Calculated properties

Task: estimate the DFT (PBEsol) result for layered hexagonal Al0.75Sc0.25N with Zr donors on 6.25% of the cation sublattice and compensating metal-site vacancies on 2.08% of it, flat layers imposed (epitaxially strained to the (0001) plane of the wurtzite phase at -1% biaxial strain, single Al32Sc12Zr3N48 SQS) (remark: not checked against measurements).
Answer: energy relative to the wurtzite film 213.5 meV per formula unit

Task: estimate the r2SCAN+rVV10 result for layered hexagonal (held flat) AlN with Mg on 8.33% of the cation sites and Zr on 8.33% of the cation sites (clamped to the wurtzite phase's (0001) plane at +2% biaxial strain, one quasi-random Al40Mg4Zr4N48 cell) (remark: not checked against measurements).
Answer: energy relative to the wurtzite film 193.8 meV per formula unit

Q: What does HSE06 on r2SCAN+rVV10 geometries give for GaN:Ca,Zr (8.33 and 8.33 cat%, respectively), layered hexagonal structure with the layers fixed flat (epitaxially strained to the (0001) plane of the wurtzite phase at 0% biaxial strain, single Ga40Ca4Zr4N48 SQS) (remark: not checked against measurements)?
A: The energy relative to the wurtzite film is 439.2 meV per formula unit.

Task: estimate the DFT (LDA) result for AlN:Mg,Ti (16.7 and 16.7 cat%, respectively), layered hexagonal structure with the layers fixed flat (epitaxially strained to the (0001) plane of the wurtzite phase at -2% biaxial strain, single Al32Mg8Ti8N48 SQS) (remark: not checked against measurements).
Answer: energy relative to the wurtzite film 372.5 meV per formula unit

Task: estimate the DFT (r2SCAN) result for GaN:Zn,Si (8.33 and 8.33 cat%, respectively), layered hexagonal structure with the layers fixed flat (epitaxially strained to the (0001) plane of the wurtzite phase at +2% biaxial strain, single Ga40Zn4Si4N48 SQS) (remark: not checked against measurements).
Answer: energy relative to the wurtzite film 461.2 meV per formula unit

Q: What does HSE06 on r2SCAN+rVV10 geometries give for GaN:Zn,Zr (16.7 and 16.7 cat%, respectively), layered hexagonal structure with the layers fixed flat (epitaxially strained to the (0001) plane of the wurtzite phase at +2% biaxial strain, single Ga32Zn8Zr8N48 SQS) (remark: not checked against measurements)?
A: The energy relative to the wurtzite film is 284.8 meV per formula unit.

Q: What does DFT (r2SCAN) give for AlN:Zn,Ti (8.33 and 8.33 cat%, respectively), layered hexagonal structure with the layers fixed flat (epitaxially strained to the (0001) plane of the wurtzite phase at -1% biaxial strain, single Al40Zn4Ti4N48 SQS) (remark: not checked against measurements)?
A: The energy relative to the wurtzite film is 434.4 meV per formula unit.

Q: What does DFT (LDA) give for layered hexagonal ZnO doped with 25 cat% Cd, held flat (epitaxially strained to the (0001) plane of the wurtzite phase at 0% biaxial strain, single Zn36Cd12O48 SQS) (remark: not checked against measurements)?
A: The energy relative to the wurtzite film is 242.0 meV per formula unit.